Simulation summary

monoclinic barium cadmium bismuth phosphide (Ba2CdBiP) in P21/m | r2SCAN+rVV10 | enthalpy of formation -1.00 eV/atom
orthorhombic Ti2Ni5Rh intermetallic in Pbam | r2SCAN | magnetic moment at the Ti site -0.08 μ_B | magnetic moment at the Rh site 0.09 μ_B
CsLiTlBr3 in P21/m | r2SCAN+rVV10 | average electron effective mass 0.91 m_e
trigonal SrTe2O6 in P312 | r2SCAN | effective hole mass parallel to the ab plane 3.3 m_e | c-axis hole effective mass 6.2 m_e
orthorhombic disilver chromate (Ag2CrO4) in Fddd | r2SCAN | density-of-states mass of conduction electrons 1.3 m_e | effective density of states in the conduction band at 300 K 3.7e+19 per cm³ | energy distance from the lowest conduction band to the next 0.65 eV | hole mass 1.7 m_e | density of states effective mass of holes 1.9 m_e | effective valence band density of states (300 K) 6.4e+19 per cm³
rhombohedral rubidium barium magnesium fluoride (RbBa2Mg2F9) in R3m | r2SCAN | NN Mg–F separation 1.93 Å | NN Ba–F separation 2.67 Å | NN Rb–F separation 2.83 Å
monoclinic AgAlGe2O6 in C2/c | r2SCAN | ratio of bulk to shear moduli (K/G) 2.38 | longitudinal sound velocity 4.41 km s⁻¹ | transverse acoustic velocity 2.29 km s⁻¹ | average sound velocity 2.56 km s⁻¹ | Debye temperature TD 318 K | κph,min 0.87 W/mK
orthorhombic Y4SiCBi in Cmcm | r2SCAN | mean imaginary part of the interband dielectric function from 800 to 2500 nm 16